CsAuO2 (C2/m) / r2SCAN / ΔHf -0.81 eV atom⁻¹
CaNi2AgZn2 (P-3m1) / RPA@r²SCAN / ΔHf -0.09 eV atom⁻¹
HfRh2Zn (Fm-3m) / PET-OMat-S (machine-learned potential) / ΔHf -0.84 eV atom⁻¹
Sn3SeTe2 (P-3m1) / WC / ΔHf -0.38 eV atom⁻¹
Au4AgIn (C2/m) / PBEsol / ΔHf -0.11 eV atom⁻¹
ScZrSi2Sb2 (P4mm) / PBEsol / ΔHf -0.62 eV atom⁻¹
Nb4B2SnP (P-6m2) / HSE06 (remark: doubtful: it includes the strain energy of another functional's geometry) / ΔHf -0.78 eV atom⁻¹
MgCu2O4 (Pmna) / PBEsol / ΔHf -1.10 eV atom⁻¹